Calculated properties

GeSiO4 (space group P-3m1); PBEsol+U; hole mass (harmonic mean over directions) 1.808 m_e
Al2 Ga2 N1 P3 (space group #6); GGA-PBE; lattice constant a 6.430 Å; lattice constant b 3.744 Å; lattice constant c 6.452 Å; density 3.400 g/cm³; mean distance to the nearest neighbour 2.169 Å; β of the conventional cell 109.2 °
ordered Sn<sub>0.75</sub>Si<sub>0.25</sub>O<sub>2</sub> (space group #12), +1% biaxial strain in the (001) plane; rigid-ion Morse (force field); volume 11.1 Å³ per atom
Cd3 S2 Se2 Zn1 (space group #6), +1.5% uniaxial strain along [010]; GGA-PBE; hole mass (harmonic mean over directions) 0.249 m_e; energy relative to the unstrained cell 0.753 meV/atom; uniaxial stress, positive in tension 0.695 GPa
Ge4 S1 Se2 Te1 (space group #6), Pm order with 67% unlike pairs; rev-vdW-DF2; volume 24.1 Å³ per atom
B1 N2 Sb1 (space group #187); rev-vdW-DF2; density 5.503 g/cm³; mean distance to the nearest neighbour 1.940 Å; lattice constant a 3.360 Å; lattice constant c 4.958 Å; mean distance from the Sb site to its 3 nearest neighbours 1.940 Å
Al1 Cr1 F5 (space group #71); GGA-PBEsol; volume 11.9 Å³ per atom
HfSiC2 (space group P63mc); GGA-PBE; hole mass (harmonic mean over directions) 0.424 m_e
LiTaO<sub>3</sub> (lithium metatantalate) (space group #148), R3 order with 57% unlike pairs; GGA-PBE; formation energy -2.60 eV per atom [lab value: LiTaO3 (hexagonal, R3c): formation enthalpy = -1419.2 kJ/mol (298 K)]
Hf3 N5 W2 (space group #166); GGA-PBEsol; density of states within about 0.2 eV of the Fermi level 0.402 states/eV per atom
ordered Ba<sub>0.75</sub>Sr<sub>0.25</sub>O (space group #221), +4.5% uniaxial strain along [001], other dimensions held; GGA-PBE; theoretical band gap 2.21 eV
CuInS<sub>2</sub> (copper indium disulfide) (space group #12); GGA-PBEsol; density of states within about 0.2 eV of the Fermi level 0.302 states/eV per atom; mean Fermi velocity 4.008 10⁵ m/s